Simulation summary

## Ge5Te6 (C2/m), neutral Ge vacancy (site 1 of 3), 33-atom cell
r2SCAN+rVV10 results
D(E) averaged from about 0.4 eV below to about 0.4 eV above E<sub>F</sub>: 0.527 states/eV per atom

## Sr2In3 (C2/m)
PBEsol results
D(E) averaged from about 0.4 eV below to about 0.4 eV above E<sub>F</sub>: 0.749 states/eV per atom

## cubic MgRh<sub>2</sub>Si (No. 225)
HSE06 results
remark: doubtful
D(E) averaged from about 0.4 eV below to about 0.4 eV above E<sub>F</sub>: 0.219 states/eV per atom

## WRuNi2 (P4/mmm), Ir substituting for Ru, 1 in 8
LDA results
D(E) averaged from about 0.4 eV below to about 0.4 eV above E<sub>F</sub>: 0.779 states/eV per atom

## rhombohedral Ta<sub>2</sub>AlC (No. 160), neutral missing C atom (VC), 28-atom supercell
PBEsol results
D(E) averaged from about 0.4 eV below to about 0.4 eV above E<sub>F</sub>: 0.348 states/eV per atom

## rhombohedral Au<sub>2</sub>CuSn (No. 160), Pd at the Au position (PdAu) (10-fold site), 1 out of 16
r2SCAN results
D(E) averaged from about 0.4 eV below to about 0.4 eV above E<sub>F</sub>: 0.327 states/eV per atom

## hexagonal LaCu<sub>4</sub>Ga<sub>6</sub> (No. 187), neutral missing Cu atom (VCu) (9-fold site), 33-atom supercell
BEEF-vdW results
D(E) averaged from about 0.4 eV below to about 0.4 eV above E<sub>F</sub>: 0.359 states/eV per atom

## monoclinic Ti<sub>2</sub>NbMoSe<sub>8</sub> (No. 8), neutral missing Se atom (VSe) (site 7 of 8), 24-atom supercell
r2SCAN results
remark: doubtful: the cells may be in different spin or electronic states, so their differences needn't come from the stated change
D(E) averaged from about 0.4 eV below to about 0.4 eV above E<sub>F</sub>: 0.457 states/eV per atom
largest local spin magnetic moment μ<sub>spin</sub>: 0.450 Bohr magnetons

## cubic W (No. 229), substitutional Sb impurity (SbW), 1 out of 32
r2SCAN+rVV10 results
D(E) averaged from about 0.4 eV below to about 0.4 eV above E<sub>F</sub>: 0.443 states/eV per atom

## Mg2FeO4 (I41/amd), neutral O vacancy, 28-atom cell
HSE06 results
D(E) averaged from about 0.4 eV below to about 0.4 eV above E<sub>F</sub>: 0.097 states/eV per atom
spin polarisation of the electronic states near the Fermi level: 99.70 %
total magnetic moment per cell: 18 Bohr magnetons
largest local spin magnetic moment μ<sub>spin</sub>: 3.914 Bohr magnetons

## trigonal SrAg<sub>6</sub>In<sub>4</sub> (No. 143)
r2SCAN+SOC results
D(E) averaged from about 0.4 eV below to about 0.4 eV above E<sub>F</sub>: 0.371 states/eV per atom

## Ti2MoC2N (Imm2)
HSE06 results
D(E) averaged from about 0.4 eV below to about 0.4 eV above E<sub>F</sub>: 0.265 states/eV per atom

## tetragonal Sc<sub>2</sub>PdPt<sub>8</sub>Bi (No. 139), dopants far apart
BEEF-vdW results
D(E) averaged from about 0.4 eV below to about 0.4 eV above E<sub>F</sub>: 0.527 states/eV per atom

## trigonal GaGeSb (No. 164), neutral missing Sb atom (VSb), 24-atom supercell
MS-B86bl results
D(E) averaged from about 0.4 eV below to about 0.4 eV above E<sub>F</sub>: 0.153 states/eV per atom

## monoclinic PtTe<sub>2</sub> (No. 12), Nb at the Pt position (NbPt), 1 out of 12
r2SCAN+D3(BJ) results
D(E) averaged from about 0.4 eV below to about 0.4 eV above E<sub>F</sub>: 0.319 states/eV per atom

## rhombohedral Ti<sub>2</sub>NbTa<sub>2</sub>C<sub>5</sub> (No. 166)
r2SCAN results
D(E) averaged from about 0.4 eV below to about 0.4 eV above E<sub>F</sub>: 0.282 states/eV per atom